First-principles data

PBEsol on rescaled r2SCAN geometries run on Ni₂Al₃ (P3̄m1), bound I–vacancy pair, with the vacancy on the Ni site,, I coordinated by 4 Ni and 5 Al, one Al displaced from its lattice site onto the Ni sublattice (remark: not checked against measurements; the lowest interstitial has a host atom off its site, which may take a high barrier to reach; in the undisturbed crystal it would dissolve less, bind to vacancies much more strongly and perhaps move faster) finished: binding energy of interstitial I to the vacancy (positive if they attract, without zero-point energy) = 1.20 eV, binding energy of interstitial I to the vacancy (positive if they attract, with zero-point energy from r2SCAN) = 1.21 eV